* K2PdZn2Cl8 (space group C2/m): PBEsol atomic volume 28.2 A^3/atom
* orthorhombic Cu2GeSe3 (space group Imm2), Pt substituting for Ge, 1 in 5: HISS DOS near E_F (about ±0.4 eV) 0.135 states/eV per atom
* Mo2C (molybdenum hemicarbide), thin film exposing the (11-20) face, around 10 Å in thickness: PBEsol unit-cell parameter a 5.090 Å, cell length b 5.132 Å, avg. NN distance r_NN 2.062 Å, thickness excluding van der Waals radii 8.938 Å
* Au5CuBi4 (space group I4), (110) surface, 12.1 Å film: LDA (remark: doubtful: it includes the strain energy of another functional's geometry) surface energy σ 0.83 J m⁻²